alpha-cristobalite SiO₂ (101) surface carrying 4.9 × 10¹⁴ single silanols/cm², band of the O-H stretch of weakly hydrogen-bonded OH bonded to Si (the lower in wavenumber of 2 such; one mode per cell) at the reacting site after the step Hf-O-H* + AlMe3 → Hf-O-AlMe2* + CH4 (earlier: HfCl4 binds at O-H and loses Cl as HCl, then H2O replaces the grafted group's Cl with OH, releasing HCl (three times)), lateral cell size 1.6 nm² / r2SCAN+rVV10 (remark: the product may have lower forms) / avg. bond length (stretching bonds) 0.967 Å / k∥ (Cartesian, interatomic, along the bond) 46.8 eV/Å² / dHB(H···C) 2.43 Å